{"formula": "intermetallic IrCo₈", "sg": "I4/mmm", "xc": "DFT (PBEsol)", "second-order elastic constant C13 [GPa]": 190.4, "second-order elastic constant C33 [GPa]": 336.8, "second-order elastic constant C44 [GPa]": 169.4, "maximum local spin moment [μB]": 1.674, "Poisson's ratio νH in the Hill approximation": 0.283, "vL (polycrystal) [km/s]": 5.973}